Calculated properties

Q: What does PBEsol+DMFT give for V2W2CN3 (#42)?
A: The maximum dynamically screened moment of a d shell in the paramagnetic state is 0.103 μB and the highest instantaneous on-site magnetic moment of the d electrons is 1.689 μB.

Q: What does PBEsol+DMFT give for a neutral Nb-on-Sr antisite (site 2 of 2) in Sr3NbFe2O9 (P-3m1) (45-atom cell)?
A: The maximum dynamically screened moment of a d shell in the paramagnetic state is 4.640 μB and the highest instantaneous on-site magnetic moment of the d electrons is 4.673 μB.

Q: What does PBEsol+DMFT give for a neutral Ti-site vacancy (site 4 of 4) in ZrNbTi6Si8 (#10) (32-atom simulation cell)?
A: The maximum dynamically screened moment of a d shell in the paramagnetic state is 0.214 μB and the highest instantaneous on-site magnetic moment of the d electrons is 1.726 μB.

Q: What does PBEsol+DMFT give for a neutral Mn-site vacancy in Mg2MnNi3 (#194) (36-atom simulation cell)?
A: The maximum dynamically screened moment of a d shell in the paramagnetic state is 3.251 μB and the highest instantaneous on-site magnetic moment of the d electrons is 3.443 μB.

Q: What does PBEsol+DMFT give for a P atom occupying an O lattice site (4-fold site) in Mg2V2O7 (#12) (sublattice concentration 1/21)?
A: The maximum dynamically screened moment of a d shell in the paramagnetic state is 0.106 μB and the highest instantaneous on-site magnetic moment of the d electrons is 1.520 μB.

Q: What does PBEsol+DMFT give for a (010)-oriented surface of Sc2FeSi2 (#12) (thickness t = 5.9 Å)?
A: The maximum dynamically screened moment of a d shell in the paramagnetic state is 1.640 μB and the highest instantaneous on-site magnetic moment of the d electrons is 2.198 μB.

Task: estimate the PBEsol+DMFT result for a neutral Zr vacancy in ZrWMoN2 (Cc) (30-atom cell).
Answer: maximum dynamically screened moment of a d shell in the paramagnetic state 0.125 μB and highest instantaneous on-site magnetic moment of the d electrons 1.742 μB

Task: estimate the PBEsol+DMFT result for delafossite PdCoO2.
Answer: maximum dynamically screened moment of a d shell in the paramagnetic state 0.096 μB and highest instantaneous on-site magnetic moment of the d electrons 1.030 μB

Task: estimate the PBEsol+DMFT result for Mn3Sn2S2 (#166).
Answer: maximum dynamically screened moment of a d shell in the paramagnetic state 1.980 μB and highest instantaneous on-site magnetic moment of the d electrons 2.597 μB

Task: estimate the PBEsol+DMFT result for RhCo4 (I4/mmm).
Answer: maximum dynamically screened moment of a d shell in the paramagnetic state 0.773 μB, highest instantaneous on-site magnetic moment of the d electrons 1.642 μB and quasiparticle mass enhancement factor m*/m_b 2.172

Task: estimate the PBEsol+DMFT result for tetragonal MnRh2Sb.
Answer: maximum dynamically screened moment of a d shell in the paramagnetic state 3.824 μB and highest instantaneous on-site magnetic moment of the d electrons 3.930 μB

Task: estimate the PBEsol+DMFT result for HfCo2P2 (P-3m1).
Answer: maximum dynamically screened moment of a d shell in the paramagnetic state 0.136 μB and highest instantaneous on-site magnetic moment of the d electrons 1.379 μB

Task: estimate the PBEsol+DMFT result for L12 TiAl3.
Answer: maximum dynamically screened moment of a d shell in the paramagnetic state 0.163 μB and highest instantaneous on-site magnetic moment of the d electrons 1.656 μB

Task: estimate the PBEsol+DMFT result for a (100)-oriented slab of TaGeSb (roughly 7 angstroms thick, using the ordered phase's crystallographic axes, outermost tantalum atoms replaced by niobium).
Answer: maximum dynamically screened moment of a d shell in the paramagnetic state 0.397 μB, highest instantaneous on-site magnetic moment of the d electrons 1.826 μB and quasiparticle mass enhancement factor m*/m_b 1.175

Task: estimate the PBEsol+DMFT result for MnCu4In (P63mc).
Answer: maximum dynamically screened moment of a d shell in the paramagnetic state 3.719 μB and highest instantaneous on-site magnetic moment of the d electrons 3.819 μB

Q: What does PBEsol+DMFT give for a (0001)-oriented slab of Ti6Bi2N (roughly 14 angstroms thick, using the ordered phase's crystallographic axes, outermost bismuth atoms replaced by antimony)?
A: The maximum dynamically screened moment of a d shell in the paramagnetic state is 0.474 μB, the highest instantaneous on-site magnetic moment of the d electrons is 1.716 μB and the quasiparticle mass enhancement factor m*/m_b is 1.398.